{"compound": "Ga3K", "space_group": "Fm-3m, #225", "method": "GGA-PBEsol", "elastic stiffness coefficient c11 [GPa]": 50.33, "elastic stiffness coefficient c12 [GPa]": 25.97, "elastic stiffness coefficient c44 [GPa]": -3.07, "Γ-point frequency of the computational cell's topmost phonon branch [cm-1]": 198.2}
{"compound": "CoGaHf", "space_group": "P-62m, #189", "system": "(10-10) surface plane, 11.9 Å thick film", "method": "GGA-PBEsol", "mean NN distance [Å]": 2.500, "slab thickness between the outermost nuclei [Å]": 10.25, "shortest nearest-neighbor distance [Å]": 2.430}
{"compound": "Al3AsSb2", "space_group": "P3m1, #156", "system": "(11-20) surface plane, 8.5 Å thick film", "method": "GGA-PBEsol", "mean NN distance [Å]": 2.553, "slab thickness between the outermost nuclei [Å]": 7.205, "shortest nearest-neighbor distance [Å]": 2.432}
{"compound": "BaPbZr2O6", "space_group": "Pmm2", "system": "Al substituting for Pb, 1 in 4", "method": "GGA-PBEsol", "remark": "doubtful", "net spin magnetization integrated over the cell [Bohr magnetons]": 0.105, "maximum local spin moment [Bohr magnetons]": 0.014}
{"compound": "MoS3TeW", "space_group": "Pmn21, #31", "method": "GLLB-SC", "electron effective mass [mₑ]": 0.62}
{"compound": "AlGa2N3", "space_group": "P3m1, #156", "system": "substitutional carbon on the nitrogen site (site 5 of 6), doped with 16.7% carbon", "method": "PBE0", "calculated E_gap (HOMO-LUMO) [eV]": 0.000}
{"compound": "α-cristobalite-like carbon dioxide", "system": "(100) surface plane, 8.1 Å thick film", "method": "GGA-PBEsol", "ionisation energy [eV]": 8.3}
{"compound": "MoSSe4Te3W3", "space_group": "Pm, #6", "method": "PBE+D3(BJ)", "average distance between Te and its 3 nearest neighbours [Å]": 2.714, "average distance between S and its 3 nearest neighbours [Å]": 2.420}
{"compound": "AlAsInP", "space_group": "R3m, #160", "method": "MACE-MPA-0 (machine-learned potential)", "ΔEf [eV atom⁻¹]": -0.3}
{"compound": "ytterbium dihydride (YbH2)", "space_group": "Pnma, #62", "system": "(110) surface plane, 5.9 Å thick film", "method": "r²SCAN", "remark": "4f levels left out", "calculated energy gap [eV]": 3.2}
{"compound": "K5P3Sr2", "space_group": "I4/mmm, #139", "method": "r²SCAN", "VRH shear modulus G [GPa]": 13.41, "aggregate Young's modulus Y (VRH) [GPa]": 33.46, "elastic stiffness coefficient c11 [GPa]": 41.31, "elastic stiffness coefficient c12 [GPa]": 17.55, "elastic stiffness coefficient c13 [GPa]": 11.86, "elastic stiffness coefficient c33 [GPa]": 35.54}
{"compound": "V", "space_group": "Im-3m", "system": "(110) surface, 8.4 Å film", "method": "GGA-PBEsol", "workfunction [eV]": 4.9, "expt.": "V (bcc, Im-3m): work function 4.11 eV (photoelectric)"}
{"compound": "Pb5S4Se3Sn2", "space_group": "C2, #5", "system": "neutral sulfur monovacancy (site 4 of 4), periodic cell with 28 atoms", "method": "GGA-PBEsol", "average displacement of first-nearest-neighbor atoms away from the defect site [Å]": -0.069, "maximum change in position of a host atom [Å]": 0.112}
{"compound": "C3Ge4Sn3", "space_group": "Cm, #8", "method": "GGA-PBEsol", "cell length a [Å]": 6.413, "b lattice parameter [Å]": 3.707, "length of lattice vector c [Å]": 15.86, "ρ [g/cc]": 6.072, "mean NN distance [Å]": 2.183, "average distance between C and its 4 nearest neighbours [Å]": 2.204}
{"compound": "orthorhombic chromium(II) iodide", "system": "2D sheet, 1L", "method": "PET-OMat-S+D3(BJ) (machine-learned potential)", "cleavage energy Ecl [J m⁻²]": 0.3}
{"compound": "SnS2", "space_group": "Pbcn", "method": "r²SCAN", "remark": "doubtful: it includes the strain energy of another functional's geometry", "ΔEf [eV atom⁻¹]": -0.3, "expt.": "SnS2 (P-3m1): formation enthalpy -153.6 kJ/mol (298 K)"}
{"compound": "AgIO4", "space_group": "I-42m, #121", "method": "RPBE", "remark": "doubtful: it includes the strain energy of another functional's geometry", "ΔEf [eV atom⁻¹]": 0.3}
{"compound": "AsIW", "space_group": "Pm, #6", "method": "r2SCAN+rVV10", "density of states within about 0.4 eV of the Fermi energy [states/eV per atom]": 0.445}
{"compound": "Na2NbS6Ta", "space_group": "R3, #146", "method": "GGA-PBE", "remark": "doubtful", "mean high-frequency relative permittivity": 11.82, "directionally averaged long-wavelength refractive index": 3.438}
{"compound": "O4SeV", "space_group": "P21/c, #14", "method": "r2SCAN+D3(BJ)", "maximum local spin moment [Bohr magnetons]": 0.701}
{"compound": "HfO4Sn", "space_group": "P21/m, #11", "method": "HSE06@PBE", "calculated energy gap [eV]": 3.9}
{"compound": "Al4SSe3", "space_group": "P3m1, #156", "system": "substitutional cadmium on the aluminum site (site 3 of 4), site fraction 1/16", "method": "r2SCAN+D3(BJ)", "maximum local spin moment [Bohr magnetons]": 0.061}
{"compound": "BrCl8Cs3P2", "space_group": "C2/m, #12", "method": "PBEsol+D3(BJ)", "remark": "doubtful: it includes the strain energy of another functional's geometry", "energy of mixing ΔE_mix (reference states: Cs3P2Cl9 and Cs3P2Br9, both in space group P-3m1) [meV/atom]": 2.602}
{"compound": "BiSbSeTe2", "space_group": "R3m, #160", "system": "2D sheet, 1L", "method": "HSE06@PBE", "remark": "doubtful", "ionisation energy [eV]": 5.2}